Computed values

At the r2SCAN+U level, Cd2Mn3O8 (space group C2/m) shows a shear modulus of 57 GPa and a Young's modulus of 153 GPa. At the r²SCAN level, ZrRhGe2 (space group Pbam) shows a shear modulus of 75 GPa and a Young's modulus of 195 GPa. At the r²SCAN level, ditantalum boride (space group I4/m) shows a shear modulus of 186 GPa and a Young's modulus of 449 GPa. At the r²SCAN level, YScGa2 (space group Cmcm) shows a shear modulus of 45 GPa and a Young's modulus of 112 GPa. At the PBEsol level, Hf3MnCu3Be2 (space group P-62m) shows a shear modulus of 55 GPa and a Young's modulus of 145 GPa. At the r²SCAN level, Fe3Ni4Zn (space group P4/mmm) shows a shear modulus of 78 GPa and a Young's modulus of 205 GPa. According to r²SCAN, Rb4Nb12O19 (space group I4/mmm) has a shear modulus of 72 GPa and a Young's modulus of 184 GPa. At the r2SCAN+rVV10 level, AgRh2Te4 (space group C2/m) shows a shear modulus of 20 GPa and a Young's modulus of 54 GPa. At the r²SCAN level, CsHf2N3 (space group P-3m1) shows a shear modulus of 80 GPa and a Young's modulus of 201 GPa. According to r2SCAN+rVV10, Na5TlC12(BH4)2 (space group P2_1/m) has a shear modulus of 45 GPa and a Young's modulus of 107 GPa. According to r²SCAN, Os2HfSi (space group Fm-3m) has a shear modulus of 118 GPa and a Young's modulus of 310 GPa. At the r²SCAN level, ordered Sc0.2Al0.8N (space group P6_3mc) shows a shear modulus of 117 GPa and a Young's modulus of 293 GPa. According to r²SCAN, Ta2NbAu2 (space group I4/mmm) has a shear modulus of 71 GPa and a Young's modulus of 190 GPa. According to r²SCAN, YMgAlGeO6 (space group C2/c) has a shear modulus of 86 GPa and a Young's modulus of 217 GPa. At the r2SCAN+rVV10 level, magnesium tellurite (space group P6_322) shows a shear modulus of 28 GPa and a Young's modulus of 67 GPa. At the r2SCAN+rVV10 level, Cs2HgBe11NiHf12Te12 (space group P1) shows a shear modulus of 27 GPa and a Young's modulus of 66 GPa. According to r2SCAN+U+rVV10, copper metagermanate (space group P2_1/m) has a shear modulus of 40 GPa and a Young's modulus of 104 GPa. According to r²SCAN, RbThS2 (space group R-3m) has a shear modulus of 26 GPa and a Young's modulus of 67 GPa. At the r2SCAN+rVV10 level, Ba7Ga2Bi (space group Cmc2_1) shows a shear modulus of 8 GPa and a Young's modulus of 21 GPa. According to r²SCAN, Y2Hf3Te2 (space group I4/mmm) has a shear modulus of 40 GPa and a Young's modulus of 103 GPa. According to r²SCAN, half-Heusler MnAuSn has a shear modulus of 29 GPa and a Young's modulus of 78 GPa. According to r²SCAN, MoIrB (space group Pnma) has a shear modulus of 119 GPa and a Young's modulus of 318 GPa. At the r²SCAN level, Zn2Rh3O8 (space group R-3m) shows a shear modulus of 51 GPa and a Young's modulus of 138 GPa. At the r²SCAN level, MgPtO2(OH)2 (space group C2/m) shows a shear modulus of 43 GPa and a Young's modulus of 115 GPa.